First-principles data

Formula & Symmetry & Case & Theory & Remark & Result & experimental value \\
\hline
Na6Cl5Br & Cmmm & -1% biaxial strain in the (010) plane & PBE0@PBE & - & calculated smallest direct gap 6.870 eV & - \\
Ba3ZrTi2O9 & P-3m1 & - & PBEsol & - & energy of formation -3.28 eV/atom & - \\
F6 Li1 Mo1 Rb2 & Fm$\bar{3}$m & at the lattice parameters of Cs$_{2}$LiMoF$_{6}$ & PBEsol & - & mean distance to the nearest neighbour 2.277 Å; mean distance from the Rb site to its 12 nearest neighbours 3.033 Å & - \\
Ba2CaHf3O9 & Amm2 & - & PBE & doubtful & hole mass (harmonic mean over directions) 1.333 m_e & - \\
Cd2 Mg1 S5 Sn2 & Imm2 & - & r2SCAN+rVV10 & - & density of states within about 0.2 eV of the Fermi level 0.110 states/eV per atom & - \\
ordered Mg$_{0.25}$Zn$_{0.75}$O & R3m & under biaxial strain of -1.5% in the (10$\bar{1}$0) plane, other dimensions fixed & PBE & - & mean distance to the nearest neighbour 1.977 Å; shortest distance from Mg to its first shell of neighbours 1.965 Å; longest distance from Mg to its first shell of neighbours 1.969 Å & - \\
TiNbCu2 & Pmm2 & at 8 GPa & PBEsol & - & density of states within about 0.2 eV of the Fermi level 0.691 states/eV per atom; mean Fermi velocity 3.942 10⁵ m/s & - \\
Cd1 Cu1 O2 & P4/mmm & - & PBEsol & - & density 7.620 g/cm³; mean distance to the nearest neighbour 2.240 Å; lattice constant a 3.180 Å; lattice constant c 4.481 Å; mean distance from the Cu site to its 6 nearest neighbours 2.246 Å & - \\
ordered TiSe$_{0.5}$S$_{0.5}$ & Pmm2 & +2.4% equibiaxial strain in (010) & PBE & - & volume 16.7 Å³/atom & - \\
Al2 Cu1 Rh1 & P4mm & +1% equibiaxial strain in (001) & PBE & - & volume 14.2 Å³/atom & - \\
rutile germanium dioxide & P4$_{2}$/mnm & -1% equibiaxial strain in (001) & PBEsol & without LO-TO splitting & top optical phonon 836 cm-1 & unstrained GeO2 (rutile, P42/mnm): highest zone-centre phonon 870 cm⁻¹ (B2g Raman) \\
Fe2Ni5 & C2/m & +3% biaxial strain in the (001) plane & PBEsol & - & lattice constant a 8.423 Å; lattice constant b 2.535 Å; lattice constant c 7.166 Å; density 8.817 g/cm³; mean distance to the nearest neighbour 2.438 Å; shortest distance from Ni to its first shell of neighbours 2.416 Å & - \\
C15 ScAl$_{2}$ & Fd$\bar{3}$m & under an applied pressure of 9 GPa & PBE & - & density of states within about 0.2 eV of the Fermi level 0.585 states/eV per atom & - \\
zinc-blende hafnium carbide & - & uniaxial strain ∥ [111]: +1.2% & rev-vdW-DF2 & - & lowest optical phonon at the zone centre (negative if imaginary) 548.2 cm⁻¹ & - \\
Zr2TiPdSi4 & Pm & - & SCAN & - & density of states within about 0.2 eV of the Fermi level 0.485 states/eV per atom & - \\
Al1 O6 Sc3 & Cm & uniaxial strain ∥ [010]: -1.6% & PET-OMAD-S (machine-learned potential) & - & energy relative to the unstrained cell 2.539 meV/atom; uniaxial stress, positive in tension -4.616 GPa & - \\